{"formula": "silicon carbodiimide nitride", "sg": "Aea2", "case": "boron replacing nitrogen, on the 8b site with 1 C neighbours at a mean 1.21 Å", "xc": "r²SCAN", "closest boron–carbon distance, charge state +2 [Å]": 1.57, "displacement of B from the lattice site in charge state +2 [Å]": 1.26, "closest boron–carbon distance, charge state +1 [Å]": 1.46, "displacement of B from the lattice site in charge state +1 [Å]": 0.98, "closest boron–carbon distance, charge state 0 [Å]": 1.39, "displacement of B from the lattice site in charge state 0 [Å]": 0.10}
{"formula": "carbon", "sg": "Fd3̄m", "case": "boron at an interstitial site", "xc": "HSE06", "closest boron–carbon distance, charge state +1 [Å]": 1.32}